First-principles data

Mg2O3Zn (P63/mmc) / rigid-ion Morse (force field) / energy relative to the P-3m1 order 0.728 meV/atom